1. Ni₅AuIn₂ [No. 139]: optB88-vdW (remark: doubtful: it includes the strain energy of another functional's geometry) formation energy 0.05 eV per atom
2. LiNi₅ [No. 189]: LDA (remark: doubtful: it includes the strain energy of another functional's geometry) formation energy 0.05 eV per atom